First-principles data

[CCSD(T)//PBE0-D3(BJ)] the gas-phase reaction Al(C2H5)Br2 → Al(CH2)Br2 + CH3 (remark: not checked against measurements): molar reaction enthalpy at 298 K = 344.3 kJ/mol
[PBE0-D3(BJ)] gas-phase reaction RhCl(CO)2 + NH3 → Rh(NH2)(CO)2 + HCl (remark: not checked against measurements): enthalpy change of the reaction at 298 K = 84.7 kJ/mol, entropy of reaction at 298 K and 1 bar = -6 J/(mol K)
[r2SCAN+rVV10//PBE0-D3(BJ)] gas-phase reaction CH2CHNCH2 → CH2CH + CH2N (remark: not checked against measurements): molar reaction enthalpy at 298 K = 343.8 kJ/mol
[ωB97M-V//ωB97X-D3(BJ)] the gas-phase ligand exchange MoO2F2 + AlH(CH3)2 → MoH(O)2F + Al(CH3)2F (remark: not checked against measurements): ΔH of reaction at 298 K = -74.6 kJ/mol, ΔG_rxn (100 °C, 1 bar) = -78.5 kJ/mol, ΔG_rxn (200 °C, 1 bar) = -79.4 kJ/mol, ΔG_rxn (300 °C, 1 bar) = -80.3 kJ/mol, ΔG_rxn (400 °C, 1 bar) = -81.2 kJ/mol
[PW6B95-D3(BJ)//ωB97X-D3(BJ)] the gas-phase ligand exchange WOF4 + AlH3 → WH(O)F3 + AlH2F (remark: not checked against measurements): ΔH of reaction at 298 K = -54.9 kJ/mol
[ωB97M-V//PBE0-D3(BJ)] the gas-phase reaction CHICO → CHI + CO (remark: not checked against measurements; a ground state's spin is unsure): molar reaction enthalpy at 298 K = 282.6 kJ/mol
[ωB97M-V//PBE0-D3(BJ)] the gas-phase reaction Rh(C5Me5)(cod) + NH3 → Rh(NH2)(cod) + C5Me5H, cod: 1,5-cyclooctadiene (remark: not checked against measurements): enthalpy change of the reaction at 298 K = 224.6 kJ/mol, ΔG (298 K, 1 bar) = 209 kJ/mol, ΔG (500 K, 1 bar) = 197 kJ/mol, ΔG (700 K, 1 bar) = 185 kJ/mol
[r2SCAN+rVV10//PBE0-D3(BJ)] gas-phase reaction RuCl2(CO)3 → RuCl2(CO)2 + CO (remark: not checked against measurements): molar reaction enthalpy at 298 K = 147.5 kJ/mol
[r2SCAN-D4//ωB97X-D3(BJ)] gas-phase reaction of RhCl(CO)2 with CH4 giving the oxidative-addition product RhH(CH3)Cl(CO)2 (remark: the same calculation in ωB97M-V missed its lab check on transition metals' reaction enthalpies): ΔH of reaction at 298 K = 41.3 kJ/mol
[PW6B95-D3(BJ)//ωB97X-D3(BJ)] metathesis reaction MoF6 + AlH(CH3)2 → MoHF5 + Al(CH3)2F in the gas phase (remark: not checked against measurements): ΔH of reaction at 298 K = -82.1 kJ/mol
[r2SCAN-D4//ωB97X-D3(BJ)] gas-phase abstraction Rh(cod)Cp + OH → Rh(cyclo[CH2CH2CHCHCH2CHCHCH])Cp + H2O, cod: 1,5-cyclooctadiene (remark: the same calculation in ωB97M-V missed its lab check on transition metals' reaction enthalpies): ΔH of reaction at 298 K = -126.5 kJ/mol
[PW6B95-D3(BJ)//ωB97X-D3(BJ)] gas-phase silylation Ni(CH2CHCH2)Cp + SiH4 → Ni(CH2CHCH2)(SiH3) + CpH (remark: not checked against measurements): ΔH of reaction at 298 K = 170.3 kJ/mol
[ωB97M-V//PBE0-D3(BJ) in PySCF] gas-phase reaction Al(dmap)Cl2 → Al(CH3)Cl2 + CH3N(CH3)CH2CHO, dmap: 1-dimethylamino-2-propoxide (remark: not checked against measurements): molar reaction enthalpy at 298 K = 300.6 kJ/mol
[PW6B95-D3(BJ)//ωB97X-D3(BJ)] gas-phase ligand-exchange reaction of MoO2I2 with SiH3N(CH3)2 to form MoO2(N(CH3)2)I and SiH3I (remark: not checked against measurements): ΔH of reaction at 298 K = -17.1 kJ/mol
[ωB97M-V//ωB97X-D3(BJ)] gas-phase reaction Si(CH3)2(N(CH3)2)2 + Si(O)(OSiH3)3 → Si(CH2)(CH3)(N(CH3)2)2 + Si(OH)(OSiH3)3, second reactant: a molecular model of a non-bridging oxygen, which is an Si-O radical; surface modeled: silica (remark: not checked against measurements): ΔH of reaction at 298 K = -85.0 kJ/mol, ΔG_rxn (100 °C, 1 bar) = -86.3 kJ/mol, ΔG_rxn (200 °C, 1 bar) = -87.3 kJ/mol, ΔG_rxn (300 °C, 1 bar) = -88.6 kJ/mol, ΔG_rxn (400 °C, 1 bar) = -90.1 kJ/mol
[r2SCAN-D4//ωB97X-D3(BJ)] the gas-phase reaction MoO2Br2 + Si(NH2)3 → MoO2Br + SiBr(NH2)3, second reactant: a molecular model of a K centre, which is a threefold Si with an unpaired electron; surface modeled: silicon nitride (remark: not checked against measurements; the pair has a much lower bound form, so the molecule may stay on the site instead): ΔH of reaction at 298 K = -48.3 kJ/mol
[r2SCAN-D4//ωB97X-D3(BJ)] the gas-phase oxygen transfer Rh(acac)(CO) + N2O → RhO(acac)(CO) + N2, acac: acetylacetonate (remark: the same calculation in ωB97M-V missed its lab check on transition metals' reaction enthalpies): ΔH of reaction at 298 K = -145.8 kJ/mol
[PW6B95-D3(BJ)//ωB97X-D3(BJ)] the gas-phase protolysis RuCl4 + CH3OH → Ru(CH3O)Cl3 + HCl (remark: the same calculation in ωB97M-V missed its lab check on transition metals' reaction enthalpies; a ground state's spin is unsure): ΔH of reaction at 298 K = 25.1 kJ/mol
[ωB97M(2)//PBE0-D3(BJ)] the gas-phase reaction Al(CH2CHCH2)(N(CH3)2)2 → Al(N(CH3)2) + CH3N(CH3)CH2CHCH2 (remark: not checked against measurements): molar reaction enthalpy at 298 K = 204.4 kJ/mol
[CCSD(T)//PBE0-D3(BJ)] gas-phase reaction AlCl2(OEt) → AlCl2(OH) + C2H4 (remark: not checked against measurements): enthalpy change of the reaction at 298 K = 47.8 kJ/mol
[PBE0-D3(BJ)] gas-phase reaction ScCp3 + NH3 → ScCp2(NH2) + CpH (remark: not checked against measurements): enthalpy change of the reaction at 298 K = 17.4 kJ/mol, entropy of reaction at 298 K and 1 bar = 50 J/(mol K)
[rev-vdW-DF2//PBE0-D3(BJ)] gas-phase reaction SiI3N(C(CH3)(NCH(CH3)2))(CH(CH3)2) → CH3CH(CH3)NC(CH3)NC(CH3)CH3 + SiHI3 (remark: not checked against measurements): molar reaction enthalpy at 298 K = 152.8 kJ/mol
[ωB97M-V//PBE0-D3(BJ)] gas-phase reaction SiHMe3 + HF → SiHMe2F + CH4: enthalpy change of the reaction at 298 K = -146.1 kJ/mol, ΔG (298 K, 1 bar) = -148 kJ/mol, ΔG (500 K, 1 bar) = -148 kJ/mol, ΔG (700 K, 1 bar) = -148 kJ/mol
[r2SCAN-D4//ωB97X-D3(BJ)] gas-phase protolysis Si(CH3)3(N(CH3)2) + CH3OH → Si(CH3)3(OCH3) + HN(CH3)2: ΔH of reaction at 298 K = -52.9 kJ/mol